formula	symmetry	case	method	result
Sr₂ZrTiO₆ (strontium zirconium titanium oxide)	C2/m	+1.6% biaxial strain in (001), no Poisson relaxation	PBEsol	lowest ω_opt(Γ) (< 0 if imaginary) 45.71 cm-1; orientationally averaged electronic relative permittivity ε_r,∞ 5.388; long-wavelength refractive index n_∞ averaged over polarisation directions 2.321
intermetallic Mn₂FeAl	P4/mmm	fixed Mn₂FeGa cell	PBEsol	DOS within ~0.2 eV of E_F 0.809 states/eV per atom; ⟨v_F⟩ 2.611 10⁵ m/s; spin polarization near the Fermi level 12.63 %; highest spin moment of any atom 1.885 μB